Simulation summary

Crystal  System  Functional  Remark  Lowest temperature of the ALD window (scanned from 50 to 400 °C) [°C]
thermal atomic layer deposition of Rh on Rh(111) using RhH(CO)4, O2 and NH3, pulsed in that order  doses: 10 Pa for 2 s then 100 Pa for 10 s then 100 Pa for 10 s, with 5 s purges  a mean-field microkinetic model on optB88-vdW//rev-vdW-DF2 (worse than guessing on published processes)  this model missed its lab check; the model has no sink for the precursor's carbon, so any that stays limits growth  50
thermal ALD of Ru on Ru(0001) from RuF5, then B2H6  doses: 10 Pa for 2 s then 100 Pa for 10 s, with 5 s purges  a mean-field microkinetic model on rev-vdW-DF2 (worse than guessing on published processes)  this model missed its lab check; the film may be impure; by-products leave only because the model's crowding weakens their binding; near this end, the outcome rests on a by-product's vapour pressure, which is very unsure  150